DFT results

## tetragonal (P42/nmc) HfO2 with La on 3.12% of the cation sites and H on 1.56% of the anion sites, stress-free, one quasi-random Hf31LaO63H cell
r2SCAN+rVV10 results
remark: the tetragonal cell is distorted, and is tetragonal only on average
effective coordination of H atoms: 2.6
average bond length of H: 2.101 Å